Computed values

Cu2GaBSe4 [I-4] was studied in r²SCAN with the gap of HSE06, with independent particles, where its thin-film extinction coefficient (k) at λ = 193 nm equals 1.94 and its 193 nm refractive index (RI) of the film equals 2.64.